crystal; case; functional; remark; result
a-InGaZnO₄ with 6.9 surface OH sites per nm²; "band of the antisymmetric C-H stretch of CH3 bonded to Si (the higher in wavenumber of 2 such; 3 modes per cell) at the reacting site after the step O-H* + O-SiMe2(NMe2)* → (O)2SiMe2* + HNMe2 (earlier: SiMe2(NMe2)2 binds at O-H and loses NMe2 as HNMe2), 1.2 nm² cell"; rev-vdW-DF2; "not checked against measurements; one small patch, and a learned potential made the glass; the product may have lower forms"; IR intensity per cell from the dynamic dipole normal to the surface 1.3 km/mol
hydroxylated α-cristobalite SiO₂(101) (single silanols, 4.9 OH/nm²); "band of the symmetric Hf-N stretch of N bonded to two C and Hf (mixed with the rock of CH3 bonded to N; symmetric N-C stretch of CH3 bonded to N; one mode per cell) at the reacting site after the step Mg-O-H* + Hf(NMe2)4 → Mg-O-Hf(NMe2)3* + HNMe2 (earlier: MgCp2 binds at O-H and loses Cp as CpH, then H2O replaces the grafted group's Cp with OH, releasing CpH), 1.6 nm² cell"; GGA-PBEsol; "not checked against measurements; the product may have lower forms"; IR intensity per cell from the dynamic dipole normal to the surface 11 km/mol
hydroxylated (1̄11) surface of monoclinic HfO₂ with 2.3 terminal OH/nm² and 2.3 bridging OH/nm²; band of the O-H stretch of hydrogen-bonded OH bonded to Ga and Hf (one mode per cell) at the reacting site after the step O-H* + GaEt3 → O-GaEt2* + C2H6, 1.3 nm² cell; rev-vdW-DF2; "not checked against measurements; the product may have lower forms"; IR intensity per cell from the dynamic dipole normal to the surface 0.0 km/mol
bare AlN(10-10); band of the Al-N stretch of N bonded to Al and two C (one mode per cell) at the reacting site after the step Hf(NMe2)4 → Hf(NMe2)3* + NMe2*, 0.9 nm² cell; rev-vdW-DF2; "not checked against measurements; the product may have lower forms; less sure, as it couples to atoms that were held"; IR intensity per cell from the dynamic dipole normal to the surface 2.1 km/mol
β-phase Si₃N₄ (0001) surface with areal densities of 6.0 NH₂/nm² and 6.0 NH/nm²; "band of the antisymmetric N-H stretch of weakly hydrogen-bonded NH2 bonded to Hf and Si (the higher in wavenumber of 2 such; one mode per cell) at the reacting site after the step N-H* + N-Hf(NH2)3* → (N)2Hf(NH2)2* + NH3 (earlier: HfCl4 binds at N-H and loses Cl as HCl, then NH3 replaces the grafted group's Cl with NH2, releasing HCl (three times)), 1.5 nm² cell"; GGA-PBEsol; "not checked against measurements; the product may have lower forms; rough, from few k-points"; per-cell infrared absorption intensity summed over x and y in the surface plane 42 km/mol
hydroxylated α-Al2O3(0001), with 15.3 bridging OH per nm²; "band of the bend of OH bonded to two Al (the 3rd highest in wavenumber of 7 such; one mode per cell) at the reacting site before the step O-H* + (O)2MoF4* → (O)3MoF3* + HF (earlier: MoF6 binds at O-H and loses F as HF, then the grafted group loses F as HF to another O-H), 1.4 nm² cell"; GGA-PBEsol; not checked against measurements; IR intensity per cell from the dynamic dipole normal to the surface 22 km/mol
Ru(0001) with a (2×2) O adlayer at quarter-monolayer coverage in hcp hollows; "band of the rock of CH3 bonded to N (mixed with the antisymmetric deformation of CH3 bonded to N; the highest in wavenumber of 3 such; 4 modes per cell) at the reacting site after the step Hf(NMe2)4 → Hf(NMe2)3* + NMe2*, 1.0 nm² cell"; GGA-PBEsol; "not checked against measurements; the product may have lower forms"; IR intensity per cell from the dynamic dipole normal to the surface 4.6 km/mol
(2×1) Si(001) with H termination everywhere else; "band of the umbrella of GeH3 bonded to Ge (mixed with the umbrella of GeH3 bonded to Si; one mode per cell) at the reacting site after the step Ge2H6(g) → GeH3* + GeH3* (at the two atoms of one dimer (bare Si and bare Ge)), 2.4 nm² cell"; rev-vdW-DF2; "not checked against measurements; the product may have lower forms"; IR intensity per cell from the dynamic dipole normal to the surface 11 km/mol